Calculated properties

| formula | symmetry | case | functional | result |
|---|---|---|---|---|
| ordered Mg0.25Cd0.25Hg0.5Se | I-42m | +0.8% uniaxial strain along [100] | PET-OMAD-S+D3(BJ) (machine-learned potential) | lowest optical phonon at the zone centre (negative if imaginary) 14.30 cm⁻¹ |
| Pt3ZnY2 | R-3m | - | HSE06 | lowest optical phonon at the zone centre (negative if imaginary) 48.01 cm⁻¹ |
| zinc-blende beryllium selenide | F-43m | +1.2% biaxial strain in the (111) plane | HSE06 | lowest optical phonon at the zone centre (negative if imaginary) 493.7 cm⁻¹ |
| RbSrTlCl6 | P312 | - | PBEsol | lowest optical phonon at the zone centre (negative if imaginary) 14.26 cm⁻¹; mean electronic relative permittivity 2.766; long-wavelength refractive index (mean over directions) 1.663; birefringence (extraordinary less ordinary index) -0.090 |